formula	symmetry	case	functional	remark	¹⁷⁷Hf Fermi contact hyperfine interaction [MHz]	¹⁷⁷Hf anisotropic hyperfine parameter b (A∥ = a + 2b) [MHz]
monoclinic hafnium oxide	P21/c, No. 14	Sn–W complex (Sn_Hf–W_Hf), charge +1, spin 1/2, about C1 symmetry, nucleus: Hf with 7 O at 2.03 to 2.23 Å, 3.43 Å from the atom with the most spin	DD-PBE0 on HSE06 geometries	hardly checked against measurements for such a metal; the isotropic part lacks core polarization	26.4	0.99